At the DFT-HSE06 level, the RbCaSb (100) surface (P4/nmm) (slab thickness = 8.0 Å) shows an E_vac − E_CBM of 2.53 eV.

According to DFT-r2SCAN, a Pb atom occupying a Sn lattice site (Pb_Sn) in SnS₂ (I4₁/amd) (1-in-8 replacement) has a substitution energy E_sub of 1.29 eV.

At the DFT (LDA) level, CsRbAg6Te2S2 (Cm) shows a theoretical energy gap of 1.66 eV.

According to DFT-PBEsol, the Zr₃CoAl₃Sn₂ (10-10) surface (P-62m) (slab thickness = 6.0 Å) has an electron work function of 3.69 eV.